Calculated properties

With WC, we obtain for In_Si in ε-CoSi (1 in 16) (remark: doubtful) a net spin moment of the cell of 0.266 μB and a largest spin moment on one atom of 0.028 μB.

With PBE, we obtain for VTiO4 (Cmmm, No. 65) a net moment of 0.2 μB/atom.

With MEAM (force field), we obtain for C (Fd-3m, No. 227) a bulk modulus of 445 GPa. Measurements on it find a bulk modulus of 443 GPa (diamond, polycrystal, CVD diamond).

With PBEsol, we obtain for the (111) facet of Cu3Au-type Zn3Ti (17.8 Å film) a work function of 4.0 eV.

Calculations on the (010) facet of Al6P2As3Sb (Cm, No. 8) (12.1 Å film) with PW91 yield an ionization energy of 5.2 eV.

Calculations on Sb_Ge (site 3 of 5) in WGeSi (Cm, No. 8) (20% Sb) with PBE yield a density of states within about 0.4 eV of the Fermi level of 0.230 states/eV per atom.

Calculations on In2GaP2As (Imm2) with PBE yield a calculated smallest direct gap of 0.600 eV.

Calculations on Al_Si in ZnHgSiSe4 (I-4, No. 82) (1 in 5) with PBE yield a calculated widest gap near the Fermi level of 1.192 eV and a calculated gap between filled and empty levels of 0.000 eV.